Task: estimate the a learned potential (on structures that it relaxed and DFT didn't) result for monoclinic copper indium selenide (P2/m) (ion: Cu, by: vacancy, directions: 1).
Answer: activation energy for copper migration by the vacancy mechanism along the most favourable path, from a machine-learned interatomic potential 0.63 eV